DFT results

Formula & System & Theory & Remark & Sn-S distance for Sn with 5 neighbors [Å] & Smallest Sn-Se separation for Sn atoms having 5 neighbors [Å] & Longest Sn–Se bond length (5-fold coordinated Sn) [Å] & Smallest Ge-S separation for Ge atoms having 5 neighbors [Å] & Longest Ge–S bond length (5-fold coordinated Ge) [Å] & Ge-Se distance for Ge with 5 neighbors [Å] \\
\hline
monolayer SnGeSSe in the SnS structure (Ge, S above, Sn, Se below) & structural relaxation initialized in a polar state & r2SCAN+rVV10 & not checked against measurements & 2.58 & 2.72 & 3.38 & 2.48 & 3.67 & 2.53 \\